DFT results

When Au2CuPd2Sn [R3m] (on the lattice of Au2CuIn2Sn) is calculated with PBEsol (remark: doubtful: a control may not isolate what it is meant to, or may not be quite as described), the density of states within about 0.2 eV of the Fermi level is 0.456 states/eV per atom. We ran r2SCAN0 on Zr2N2O [I4/mmm] (+0.8% biaxial strain in the (001) plane) and found that its calculated band gap is 3.68 eV. We ran BEEF-vdW on LiCuH [P4/mmm] and found that its bulk modulus is 58 GPa. When 33R-carborundum (+1.5% biaxial strain in the (0001) plane) is calculated with r2SCAN, the calculated band gap is 2.29 eV. In experiments on unstrained SiC (33R, R3m), the band gap is 3.0 eV. We ran HSE12 on BaSrGe [F-43m] (on the lattice of BaSrSi) and found that its calculated smallest direct gap is 0.707 eV. When SrZrTeO6 [P312] is calculated with PBEsol (remark: without LO-TO splitting), the highest zone-center phonon frequency is 664 cm⁻¹. We ran PBEsol on Au3Cu5 [Cmmm] (-2.4% biaxial strain in the (001) plane) (remark: without LO-TO splitting) and found that its highest zone-center phonon frequency is 228 cm⁻¹. When TaZrSi4 [Cm] is calculated with PBEsol, the density of states within about 0.2 eV of the Fermi level is 0.413 states/eV per atom, the Drude plasma energy (mean over directions) is 3.637 eV and the resistivity times mean free path, ρλ (mean over directions) is 19.04 10⁻¹⁶ Ω m². We ran PBEsol on Sc4Zr2ZnGaC2 [I4/mmm] and found that its volume is 17.5 Å³ per atom. When In6P4SbAs [Cm] is calculated with PBEsol, the longitudinal speed of sound in a polycrystal is 4.340 km/s, the transverse speed of sound in a polycrystal is 2.343 km/s and the elastic Debye temperature is 258.7 K. We ran HSE06 on BeCuGaS3 [Cm] (on the lattice of BeCuGaSe3) and found that its mean distance to the nearest neighbour is 2.252 Å and its mean distance from the S site to its 4 nearest neighbours is 2.372 Å. We ran WC on MoNi4 [I4/m] and found that its density of states within about 0.4 eV of the Fermi level is 1.079 states/eV per atom. When InAl3P4 [I4/mmm] (on the lattice of InAl3As4) is calculated with HSE06, the density of states within about 0.2 eV of the Fermi level is 0.394 states/eV per atom. We ran PBEsol on Ba2GaSbO6 [Fm-3m] and found that its shear modulus (Hill average) is 88.58 GPa, its Young's modulus (Hill average) is 223.1 GPa, its elastic constant C11 is 234.9 GPa, its elastic constant C12 is 114.0 GPa and its elastic constant C44 is 114.4 GPa. When MgLa2InN [P4/mmm] is calculated with MS-B86bl, the volume is 24.0 Å³ per atom. When Y2AgSi [Amm2] is calculated with MACE-MPA-0 (machine-learned potential), the volume is 23.9 Å³ per atom.